DFT results

1. WO2F2 [Pmc21]: G0W0 from r2SCAN (with r2SCAN's spin-orbit coupling added) calculated least direct gap by G0W0 with spin-orbit coupling 6.01 eV, calculated excess of the least direct gap over the band gap by G0W0 with spin-orbit coupling 1.09 eV
2. LiMg6RhBe8Si16P32 [P1]: DFT-r2SCAN volume 19 Å³ per atom
3. Nb10Ge7 [P-31m], neutral vacant Nb site (Vac_Nb), Nb-rich conditions: DFT-r2SCAN defect formation energy 1.6 eV
4. AuCu3-type NdPt3: DFT-r2SCAN shear modulus 63 GPa, Young's modulus 169 GPa
5. La3Au3Sb4 [I-43d]: DFT-r2SCAN volume 27 Å³ per atom
6. NaNb3O8 [P21/m]: DFT-r2SCAN net moment 0.0 μB per atom
7. Zr10Al6O [P-31m]: DFT-r2SCAN elongation of the equilibrium shape 1, flatness of the equilibrium shape 1.07, share of the equilibrium shape on its main form of face 17 %, mean surface energy of the equilibrium shape 1.751 J/m², formation energy of a 5 nm particle -0.471 eV per atom, sphericity of the equilibrium shape 0.98
8. Cs3GeSe3 [C2/c], (100)-oriented surface: the study of adsorption in HSE06 (starting from r2SCAN+rVV10's structures) adsorption energy of CO by HSE06 -0.14 eV